orthorhombic ZnSiN2 in Pna21
functional: DD-RSH-CAM with spin-orbit coupling
theoretical bandgap: 5.55 eV

TlGaSi7Te12 in P1
functional: HSE06 hybrid DFT
theoretical E_g (direct): 2.37 eV
theoretical fundamental gap including spin–orbit effects: 2.18 eV
theoretical density: 3.41 g/cm3
energy relative to the most stable decomposition products: 32 meV atom⁻¹

Hf4Zr6Co9AuSn2Bi8 in P-4
functional: r2SCAN meta-GGA
G-modulus: 69 GPa
Young's modulus: 175 GPa

CaMg₂P₂ in No. 164
functional: r2SCANh
atomic volume: 21.5 Å3/atom

FePd in No. 129, (102) surface
functional: r2SCAN meta-GGA
γ_surf: 1.75 J/m2

cubic double perovskite Ba₂MgWO₆, temperature: 300
functional: r2SCAN meta-GGA
largest eigenvalue of κ_lat (r2SCAN, phonon BTE, T = 300 K): 7.36 W/m-K
average lattice thermal conductivity κ_L at 300 K without isotope scattering (Boltzmann transport equation, r2SCAN): 7.45 W/m-K
fractional four-phonon contribution to the inverse lifetime of heat-carrying phonons at 300 K from Boltzmann transport theory at the r2SCAN level: 6.0 %
r2SCAN BTE mean free path Λ_50 at 50% thermal conductivity accumulation at 300 K: 35.6 nm
κ_lat along the a axis at 300 K from the phonon Boltzmann equation in r2SCAN: 7.36 W/m-K
b-axis lattice thermal conductivity at 300 K from the Boltzmann transport equation with r2SCAN: 7.36 W/m-K

CdAl2S4 in Pc
functional: r2SCAN meta-GGA
E_f: -1.16 eV/atom

ordered Na₂AlTa₀.₅Nb₀.₅O₅ in No. 6
functional: r2SCAN meta-GGA
theoretical density: 4.43 g/cm3
cohesive energy per atom: 5.81 eV/atom